1. clean (-111)-oriented monoclinic HfO2 surface, Cl atom (bonded to Hf of the surface) of reacted Si2Cl6 (split into Cl4Si2 (on Hf and O) and 2 × Cl (on Hf)), adsorbed at a surface density of 0.76 × 10¹⁴ per cm²: PBEsol ΔSCF on r2SCAN+rVV10 geometries (remark: its lab check passed, but had no case like this; other products may be lower) E_B(Cl 2p3/2) (adsorbate-free surface E_vac = 0, calibrated to one experimental line) 203.14 eV
2. gaseous SiH2(OtBu), name: (tert-butoxo)dihydridosilicon: ωB97X-D3(BJ) zero-point energy correction 3.883 eV
3. Al-terminated Al3Ti(110) with an adlayer of H atoms, lateral cell area: 1.4 nm²: r2SCAN+rVV10//rev-vdW-DF2 (remark: not checked against measurements) average formation energy per adsorbate with respect to H2 gas, 0.7 adsorbates/nm² -0.18 eV, average formation energy per adsorbate with respect to H2 gas, 4.3 adsorbates/nm² -0.15 eV, average formation energy per adsorbate with respect to H2 gas, 6.4 adsorbates/nm² -0.15 eV, average formation energy per adsorbate with respect to H2 gas, 8.6 adsorbates/nm² -0.15 eV, average formation energy per adsorbate with respect to H2 gas, 10.7 adsorbates/nm² -0.15 eV, average formation energy per adsorbate with respect to H2 gas, 12.9 adsorbates/nm² -0.14 eV
4. dissociation of adsorbed SiH3SiHSiH3 into adsorbed SiH3SiH and SiH3 on the Si-terminated CoSi2(111) surface: harmonic transition-state theory on optB88-vdW//rev-vdW-DF2 (remark: the same calculation in rev-vdW-DF2 missed its lab check on barriers; the saddle has no imaginary mode on a rigid slab) log10 of the site-normalized backward rate constant in s⁻¹ at unit coverages, 300 °C 7.9